DFT results

CuTaF6 (R-3)
functional: DFT-r2SCAN
Wulff shape flatness: 1
elongation of the equilibrium crystal shape: 1.12
E_f of a 5 nm nanoparticle: -2.891 eV per atom

Rb2Te3 (Cmc21)
functional: r2SCAN+rVV10
Wulff shape flatness: 1.07

NaHf3Zr6Al6C12Bi2 (R-3m)
functional: DFT-r2SCAN
Wulff shape flatness: 5.05
percentage of total facet area from the dominant form in the equilibrium morphology: 73 %
⟨γ⟩_Wulff: 0.75 J/m^2
E_f of a 5 nm nanoparticle: -0.565 eV per atom
sphericity (Wulff construction): 0.60

CsSeS3 (P1)
functional: r2SCAN+rVV10
Wulff shape flatness: 1.11

Ra4TiO6 (Amm2)
functional: DFT-r2SCAN
Wulff shape flatness: 1.62
percentage of total facet area from the dominant form in the equilibrium morphology: 48 %
⟨γ⟩_Wulff: 0.48 J/m^2
E_f of a 5 nm nanoparticle: -2.810 eV per atom

CsMo30Sb12P24 (Pm)
functional: r2SCAN+rVV10
Wulff shape flatness: 9.21
percentage of total facet area from the dominant form in the equilibrium morphology: 83 %
⟨γ⟩_Wulff: 0.41 J/m^2
sphericity (Wulff construction): 0.45